DFT-r2SCAN predicts that the D023 Al3Zr(114) / 4 atomic planes of hcp Ru(0001) / D023 Al3Zr(114) junction (bottom → top, 2:18:2 in-plane cells, strain ε_max = 3%, 0° between close-packed rows, aligned leads) (remark: an idealized interface; a lower structure may exist) has a bottom Al3Zr net charge per area (Bader partitioning) of 10.8 e/nm², a net Bader charge of the Ru normalized to interface area of -21.5 e/nm² and a Bader-partitioned net charge per unit area of the upper Al3Zr of 10.8 e/nm².